First-principles data

Pd2In3Pb [Fmm2]; r²SCAN; average nearest-neighbor distance around Pb (CN = 15): 3.323 Å
PdInPb [Ima2]; r²SCAN; average nearest-neighbor distance around Pb (CN = 15): 3.354 Å